DFT results

Calculations on a boron substitutional on hafnium in monoclinic hafnium oxide (growth conditions giving the lowest defect formation energy) with r²SCAN with HSE06 band edges yield a defect formation enthalpy with the Fermi energy at midgap of 1.18 eV.

Calculations on a barium self-interstitial in Ba$_2$VN$_3$ (space group Cmce) (growth conditions giving the lowest defect formation energy) with r²SCAN with HSE06 band edges (remark: further charges may be stable) yield a defect formation enthalpy with the Fermi energy at midgap of 1.79 eV.